Simulation summary

crystal; case; method; remark; ²⁹Si A-tensor principal component of least magnitude [MHz]; median-magnitude eigenvalue of A(²⁹Si) [MHz]; ²⁹Si A-tensor eigenvalue of greatest magnitude [MHz]
c-silicon; substitutional Mg, charge -1, spin 1/2, about C3v symmetry, nucleus: Si with 4 Si at 2.35 to 2.36 Å, 3.65 Å from the atom with the most spin, mean of 3 alike; HSE06; the isotropic part lacks core polarization; -16.0; -16.8; -31.2